Calculated properties

When W_Mo with an adjacent Se vacancy in freestanding single-layer 2H-MoSe₂ is calculated with rev-vdW-DF2 (remark: a lower bound, as the guest's own compounds aren't counted; not checked against measurements), the defect formation energy in the neutral charge state, Mo-rich limit, bulk bcc W as the W reservoir is 2.08 eV and the defect formation energy in the neutral charge state, Se-rich limit, bulk bcc W as the W reservoir is 1.15 eV.
We ran HSE06 on Hf substituting for W in free-standing monolayer 2H-WS₂ (remark: not checked against measurements) and found that its formation energy for charge state q = 0, with μ_Hf from hexagonal close-packed Hf and μ_W from body-centered cubic W is -0.29 eV.
We ran r2SCAN+rVV10 on Cu adatom on free-standing monolayer 2H-MoTe₂ (remark: the same atoms are lower as another defect; not checked against measurements) and found that its formation energy for charge state q = 0, with μ_Cu from face-centered cubic Cu is 2.36 eV.
We ran r2SCAN+rVV10 on a freestanding 2H-phase MoS₂ monolayer with one S atom replaced by C under 2% in-plane biaxial tension (remark: not checked against measurements) and found that its formation energy when neutral (from graphite and α-S) is 3.87 eV.
We ran HSE06 on Nb substituting for Se in free-standing monolayer 2H-WSe₂ (remark: a lower bound, as the guest's own compounds aren't counted; not checked against measurements) and found that its defect formation energy in the neutral charge state, W-rich limit, bulk bcc Nb as the Nb reservoir is 3.24 eV and its defect formation energy in the neutral charge state, Se-rich limit, bulk bcc Nb as the Nb reservoir is 4.21 eV.
We ran HSE06 on substitutional In on the Sn site in a freestanding puckered SnSe monolayer (remark: not checked against measurements) and found that its E_form of the neutral defect relative to elemental solid In and α-Sn is 0.35 eV.
We ran rev-vdW-DF2 on free-standing hexagonal BN monolayer with one N atom replaced by Pt (remark: depends on the cell's size; a lower bound, as the guest's own compounds aren't counted; not checked against measurements) and found that its defect formation energy in the neutral charge state, B-rich limit, bulk fcc Pt as the Pt reservoir is 3.80 eV and its defect formation energy in the neutral charge state, N-rich limit, bulk fcc Pt as the Pt reservoir is 6.35 eV.